With r²SCAN, we obtain for MnAu14Ga (space group Amm2) a cell volume per atom of 17.3 Å³/atom.

Calculations on La5AsS4 (space group I4/mmm, no. 139) with r²SCAN+rVV10 yield an electric field gradient Vzz at As of 1.71 ×10²¹ V/m², an EFG asymmetry (As) of 0.00, an abs(CQ) for As of 12.9 MHz and a maximum arsenic nuclear quadrupole resonance (NQR) frequency of 6.44 MHz.

With r²SCAN, we obtain for Ba2La2O5 (space group Pnma, no. 62) a splitting of the top two valence bands of 0.00 eV.

Calculations on HgC2NH2I2 (space group P-1, no. 2) with r²SCAN+rVV10 shifted to the HSE06 gap yield a lowest photon energy with direct absorption coefficient α_dir ≥ 1 μm⁻¹ of 3.50 eV, a computed excess of the optical onset over the energy gap of 0.16 eV, a lowest photon energy with direct absorption coefficient α_dir ≥ 10 μm⁻¹ of 3.81 eV, a direct contribution to the absorption coefficient at 589 nm of 0.00 per μm and a photovoltaic efficiency limit of a 0.5 μm film from direct optical transitions of 1.2 %.

With r²SCAN, we obtain for CrMnRu4Ga2 (space group P4/mmm, no. 123) a shear elastic modulus of 118 GPa, an E of 302 GPa, a ν of 0.27, a ρ of 10.2 g cm⁻³, a bulk modulus of elasticity of 222 GPa and a universal anisotropy index (5G_V/GR + KV/KR − 6) of 0.47.

With r²SCAN + spin-orbit coupling, we obtain for SrCuScTeS2 (space group Cmcm, no. 63) a r2SCAN-calculated gap including spin-orbit effects of 0.46 eV.

With r²SCAN, we obtain for NiSbP (space group P213) a volume-normalised absorption cross-section of a small spherical particle in water over 400–700 nm of 8.0 μm²/μm³ and a volume-normalised absorption cross-section of a small spherical particle in water over 700–1350 nm of 2.3 μm²/μm³.

With r²SCAN, we obtain for Nb5ZnSb2 (space group I4/mcm, no. 140) a volume-normalised absorption cross-section of a small spherical particle in water over 400–700 nm of 14 μm²/μm³ and a volume-normalised absorption cross-section of a small spherical particle in water over 700–1350 nm of 4.3 μm²/μm³.